Computed values

Q: What does r²SCAN+rVV10 give for BuPO3H2 adsorbed on hydroxylated monoclinic ZrO2(-111), with 4.5 bridging OH per nm² (adsorbed without dissociation, 0.75/nm²) (remark: at best metastable, as a reacted form is lower in r2SCAN+rVV10)?
A: The minimum O-Zr distance between adsorbate O and surface Zr is 2.18 angstrom, the shortest O-H···O hydrogen bond length, from the adsorbate's H to the acceptor is 1.49 angstrom, the largest change in O–H bond distance upon adsorption is 0.072 angstrom and the largest change in P–O bond distance upon adsorption is -0.045 angstrom.